First-principles data

crystal	space group	system	theory	result	experiment
Mg2Ga5	I4/mmm	-	phonons alone in PBEsol, at 300 K	electron mean free path λ (300 K) 11.5 nm	-
argutite (GeO2)	-	gap: HSE06, wavelength: 589, thickness: 500	an independent-particle absorption spectrum (r²SCAN, shifted to HSE06's gap)	computed energy of the absorption threshold above the fundamental gap 0.83 eV; RI at 589 nm 1.93; refractive-index anisotropy at 589 nm 0.074	refractive index = 2.016 (crystalline, 6-coordinated Ge, at 589 nm, mean over crystal directions if anisotropic); GeO2 (hexagonal, P3121): size of the birefringence = 0.04
KInTe2	I4/mcm	-	DFT-r2SCAN	B_0 19 GPa	-
orthorhombic SiSe2	-	temperature: 300	Boltzmann equation in the hybrid HSE06+D3	average lattice thermal conductivity at 300 K from the Boltzmann transport equation (HSE06) 6.31 W/(m·K); κ_L along the lowest-κ direction at 300 K (HSE06, BTE) 1.16 W/(m·K); ratio of κ_L along the most conductive direction to that along the least conductive at 300 K (Boltzmann transport, HSE06) 14.20; HSE06 mean relative line width of the phonon modes at 300 K from the Peierls-Boltzmann equation 1.75 %; HSE06 BTE fraction of phonon thermal conductivity arising from intermode tunneling at 300 K 1.93 %	-
Ti7Al6(02-21) surface	R-3m	-	DFT-r2SCAN	γ_surf 1.79 J/m2	-
rhombohedral BiAlO3	-	-	DD-r²SCANH with spin-orbit coupling	DD-r²SCANH direct–fundamental gap difference E_g,dir − E_g 0.02 eV	-
cristobalite-type BPO4	-	-	Boltzmann equation in r²SCAN	relative coherence contribution to the lattice thermal conductivity at 300 K (BTE, r2SCAN) 0.40 %; max/min LTC anisotropy at 300 K (DFT-r2SCAN + BTE) 1.15; lowest principal lattice thermal conductivity at 300 K from the phonon Boltzmann equation with r2SCAN force constants 47.39 W/(m·K); average relative linewidth ⟨Γ/ω⟩ at 300 K from the r2SCAN phonon Boltzmann equation 0.64 %; avg. lattice thermal conductivity (LTC) at 300 K with the r2SCAN meta-GGA 52.2 W/(m·K)	-
HfTe3	P21/m	scheme: MBD-FI, parts: layers	HSE06 without dispersion (on r²SCAN+D4's structures)	E_exf (HSE06, no dispersion) 3.0 meV Å⁻²	-
chalcopyrite AgAlS2	-	-	DFT-r2SCAN	modulus of elasticity in shear 21 GPa; elastic modulus 56 GPa	-
ZnSnBi2(105) surface	I-42d	-	r²SCAN+rVV10	γ_surf 0.60 J/m2	-
Al4SiO8	P-1	-	r²SCAN+rVV10	B_0 176 GPa	Al4SiO8 (mullite, Pbam): bulk modulus = 166.5 GPa (single crystal, 298 K, derived from single-crystal elastic constants, resonant ultrasound spectroscopy)
Cu3GeSe4	I-42m	-	DFT-r2SCAN	degree of current spin polarization (negative when minority-spin dominated) 0.00 %; ω_p,min over all directions 2.94 eV; ħω_p (largest principal component) 3.01 eV; ρλ figure of merit 22.3 10⁻¹⁶ Ω m²; (ρλ)_min (best transport axis) 21.6 10⁻¹⁶ Ω m²; ρλ along the worst axis 23.7 10⁻¹⁶ Ω m²	-